| crystal | space group | system | method | remark | ¹⁷O principal hyperfine coupling constant (smallest in magnitude) [MHz] | ¹⁷O principal hyperfine coupling constant (middle by magnitude) [MHz] | oxygen-17 hyperfine interaction tensor eigenvalue farthest from zero [MHz] | core-polarisation term of the isotropic ¹⁷O HFCC [MHz] |
|---|---|---|---|---|---|---|---|---|
| sapphire (Al2O3) | - | pair made of aluminum-site calcium and the hydrogen interstitial, charge +2, spin 1, about C1 symmetry, nucleus: O with 3 Al at 1.87 to 1.97 Å, 1 O at 2.14 Å and 1 Ca at 2.16 Å, 5.79 Å from the atom with the most spin | hybrid DFT (HSE06) | - | 4.54 | 4.74 | -108 | 31.5 |
| o-HfO2 | Pca21 | pair made of hafnium-site aluminum and hafnium-site aluminum, charge -1, spin 1/2, about C1 symmetry, nucleus: O with 1 Al at 1.87 Å and 2 Hf at 2.15 to 2.26 Å, 2.85 Å from the atom with the most spin | hybrid DFT (HSE06) | this charge is never the stable one; the electron may be partly the host's own | -0.68 | -0.78 | -17.1 | 4.44 |
| α-quartz SiO2 | - | pair made of oxygen-site carbon and silicon-site zirconium, charge +1, spin 1/2, about C1 symmetry, nucleus: O with 1 C at 1.35 Å and 1 Si at 1.65 Å, 1.35 Å from the atom with the most spin | hybrid DFT (HSE06) | a lower, rearranged state exists | 6.51 | 8.75 | -62.1 | 18.2 |
| A-type La2O3 | - | pair made of lanthanum-site germanium and lanthanum-site germanium, charge +1, spin 1/2, about C1 symmetry, nucleus: O with 1 Ge at 1.80 Å and 3 La at 2.52 to 2.72 Å, 1.8 Å from the atom with the most spin, mean of 2 alike | hybrid DFT (HSE06) | this charge is never the stable one | -23.8 | -24.0 | -73.9 | 13.1 |
| ZrHfO4 | Pc | pair made of hafnium-site aluminum and oxygen-site nitrogen, polar orthorhombic phase, Hf and Zr in alternate (001) planes, charge +1, spin 1/2, on the O site with 2 Hf and 1 Zr at a mean 2.11 Å, about C1 symmetry, nucleus: O with 1 N at 1.40 Å, 1 Hf at 2.15 Å and 1 Zr at 2.29 Å, 1.4 Å from the atom with the most spin | hybrid DFT (HSE06) | - | 9.14 | 12.9 | -46.7 | 13.3 |
| β-Ga2O3 | - | pair made of gallium-site magnesium and gallium-site magnesium, charge +1, spin 3/2, on the Ga site with 6 O at a mean 2.00 Å and the Ga site with 6 O at a mean 2.00 Å, about C1 symmetry, nucleus: O with 3 Ga at 1.89 to 2.01 Å, 4.05 Å from the atom with the most spin | hybrid DFT (HSE06) | - | -3.05 | -3.26 | -52.5 | 14.2 |
| monoclinic ZrO2 | P21/c | pair made of oxygen-site nitrogen and zirconium-site scandium, charge +1, spin 1/2, on the O site with 3 Zr at a mean 2.09 Å, about C1 symmetry, nucleus: O with 1 N at 1.38 Å, 1 Sc at 2.27 Å and 2 Zr at 2.28 Å, 1.38 Å from the atom with the most spin | hybrid DFT (HSE06) | - | 8.04 | 11.6 | -55.9 | 16.1 |